Calculated properties

Task: estimate the GGA-PBE result for ordered SnS0.5Te0.5 (space group Pm) (in the Ge2STe lattice).
Answer: calculated electronic band gap 0.00 eV

Q: What does PET-OMat-S (machine-learned potential) give for RuNi2Cu2 (space group I4/mmm)?
A: The formation energy per atom is 0.18 eV/atom.

Task: estimate the GGA-PBE result for MgZn2O3 (space group Cm) (Cm ordering, 44% unlike pairs).
Answer: volume per atom 12.3 Å3/atom

Q: What does GGA-PBE give for Ga3Al3As2Sb4 (space group Cm) (-0.8% equibiaxial strain in (100))?
A: The calculated E_g (direct) is 0.365 eV.

Task: estimate the GGA-PBEsol result for AgCu2Al (space group Imm2) (-2.4% strain along [001], no Poisson relaxation) (remark: doubtful).
Answer: E_strain 4.878 meV per atom

Task: estimate the GGA-PBE result for SrSn6N8 (space group Imm2) (remark: doubtful).
Answer: m_h* (harmonic average over directions) 1.823 mₑ

Task: estimate the GGA-PBE result for ordered GaP0.5Sb0.5 (space group P-4m2) (in the In2PSb lattice).
Answer: mean nearest-neighbor separation 2.688 Å and mean Ga-site bond distance (CN = 4) 2.730 Å

Task: estimate the SevenNet-0+D3(BJ) (machine-learned potential) result for K3NaSe2O8 (space group P-3m1) (in the K3NaS2O8 lattice).
Answer: Voigt–Reuss–Hill shear modulus 24.81 GPa, modulus of elasticity (Hill average) 64.37 GPa, elastic constant C11 86.13 GPa, elastic constant C12 36.77 GPa, elastic constant C13 27.23 GPa and elastic constant C33 124.3 GPa